Q: What does DFT-PBEsol give for a (010)-oriented surface of monoclinic Y2CrMnO6 [P21/c] (11.3 Å slab) (remark: not the ground state)?
A: The ionization energy is 4.1 eV.

Task: estimate the HSEsol result for the (100) surface of In4S3Se3 [C2] (4.9 Å film).
Answer: ionization energy 6.6 eV

Q: What does DFT-r2SCAN give for the (100) surface of MgZn4S4Se [Imm2] (3.9 Å film)?
A: The ionization energy is 6.1 eV.

Task: estimate the DFT-HSE06 result for a (100)-oriented surface of tetragonal NaAlI4 [I-4] (10.7 Å slab).
Answer: ionization energy 7.2 eV

Task: estimate the DFT (LDA) result for a (10-11)-oriented surface of trigonal SrMg2F6 [P-31m] (13.6 Å slab).
Answer: ionization energy 8.4 eV

Task: estimate the DFT-HSE06 result for a (100)-oriented surface of α-ThCl4 (12.9 Å slab).
Answer: ionization energy 9.2 eV

Q: What does HISS+SOC give for a (100)-oriented surface of monoclinic MgPb4Se5 [C2/m] (18.3 Å slab)?
A: The ionization energy is 4.9 eV.

Q: What does DFT-HSE06 give for a (11-20)-oriented surface of trigonal RbCdInCl6 [P312] (13.3 Å slab)?
A: The ionization energy is 8.3 eV.

Task: estimate the DFT-HSE06 result for a (11-20)-oriented surface of alpha-NaCoO2 (4.3 Å slab) (remark: doubtful).
Answer: ionization energy 5.7 eV

Q: What does DFT-PBEsol give for the (11-20) surface of CsAgSnCl6 [P312] (13.6 Å film)?
A: The ionization energy is 6.4 eV.

Task: estimate the r2SCAN+D3(BJ) result for a sheet of orthorhombic ZnTeMoO6 [P21212] (thickness 1 layer).
Answer: ionization energy 8.1 eV

Q: What does DFT-HSE06 give for a (11-20)-oriented surface of trigonal MgYCuP2 [P3m1] (8.0 Å slab)?
A: The ionization energy is 4.3 eV.

Q: What does DFT-PBEsol give for the (11-20) surface of HgPbO3 [R-3] (11.6 Å film)?
A: The ionization energy is 6.6 eV.

Q: What does DFT (LDA) give for the (001) surface of Ba2GeO4 [I4/mmm] (12.9 Å film)?
A: The ionization energy is 3.3 eV.

Q: What does DFT-HSE06 give for the (001) surface of CsBH4 [F-43m] (14.4 Å film)?
A: The ionization energy is 7.3 eV.

Task: estimate the DFT-PBEsol result for a (100)-oriented surface of α-Mg2C3 (10.5 Å slab).
Answer: ionization energy 4.8 eV

Q: What does DFT-r2SCAN give for a (110)-oriented surface of B1 ZnO (7.6 Å slab)?
A: The ionization energy is 5.0 eV.
As measured, ZnO (P63mc) has an ionisation energy of 7.82 eV (photoemission threshold).

Q: What does DFT-r2SCAN give for the (001) surface of CuZn2P2O8 [P-1] (12.3 Å film)?
A: The ionization energy is 7.6 eV.

Q: What does DFT-PBEsol give for a (11-20)-oriented surface of rhombohedral Pb2CdSnTe4 [R3m] (6.7 Å slab)?
A: The ionization energy is 4.6 eV.

Q: What does HSE03 give for a (100)-oriented surface of tetragonal MgZn2Se3 [I-4m2] (4.0 Å slab)?
A: The ionization energy is 6.5 eV.

Q: What does DFT (LDA) give for a (100)-oriented surface of tetragonal ordered ZnSe0.2Te0.8 [I-4m2] (4.2 Å slab)?
A: The ionization energy is 5.6 eV.

Q: What does r2SCAN+D3(BJ) give for a sheet of monoclinic ordered W0.5Mo0.5S0.5Se1.5 [P21/m] (number of layers: 2)?
A: The ionization energy is 5.1 eV.

Q: What does v2-sregTM give for a sheet of VSe2 [Cmce] (2 layers)?
A: The ionization energy is 5.5 eV.

Q: What does DFT-PBEsol give for a (11-20)-oriented surface of rhombohedral ZnGaAsS [R3m] (9.8 Å slab)?
A: The ionization energy is 5.4 eV.

Q: What does DFT-HSE06 give for a (010)-oriented surface of monoclinic Li2TaO3 [C2/m] (13.2 Å slab)?
A: The ionization energy is 4.0 eV.

Task: estimate the DFT-r2SCAN result for a (11-20)-oriented surface of trigonal Cd2ZnSSe2 [P3m1] (10.3 Å slab).
Answer: ionization energy 6.0 eV

Task: estimate the HSE06+D3 result for a sheet of trigonal BiSeBr [P3m1] (number of layers: 2) (remark: doubtful).
Answer: ionization energy 6.3 eV

Q: What does DFT-PBEsol give for a (11-20)-oriented surface of 2H-YCuO2 (3.5 Å slab)?
A: The ionization energy is 4.8 eV.

Task: estimate the mBEEF result for the (110) surface of PtAgO2 [C2/m] (8.8 Å film).
Answer: ionization energy 5.9 eV

Task: estimate the DFT (LDA) result for a (11-20)-oriented surface of hexagonal MgPbSSe [P-6m2] (6.0 Å slab).
Answer: ionization energy 5.0 eV

Task: estimate the DFT-PBEsol result for a (11-20)-oriented surface of rhombohedral ZnAlAsS [R3m] (7.8 Å slab).
Answer: ionization energy 5.7 eV

Q: What does DFT-PBEsol give for a (100)-oriented surface of tetragonal ordered Mg0.2Cd0.4Hg0.4S [I-4m2] (8.3 Å slab)?
A: The ionization energy is 5.9 eV.